First-principles data

## Be₄Al₆O₁₂S [I4̄3m], sulfur-site vacancy (V_S)
the study of a defect (r2SCAN, against HSE06's band edges) results
defect formation energy at mid-gap under the most favorable growth conditions: 0.19 eV

## neodymium aluminate perovskite [R3̄c], lithium interstitial (Liᵢ)
the study of a defect (r2SCAN, against HSE06's band edges, with one trapped carrier's self-interaction removed) results
defect formation energy at mid-gap under the most favorable growth conditions: 2.06 eV
formation energy of interstitial Li at mid-gap, referenced to elemental Li: 1.81 eV

## ZnAlSbTe [R3m], interstitial H
the study of a defect (r2SCAN, against HSE06's band edges) results
defect formation energy at mid-gap under the most favorable growth conditions: 1.86 eV

## RbK₂Tl₂In₂I₇ [I4/mmm], iodine-site vacancy (V_I)
the study of a defect (r2SCAN, against HSE06's band edges, with one trapped carrier's self-interaction removed) results
defect formation energy at mid-gap under the most favorable growth conditions: 1.24 eV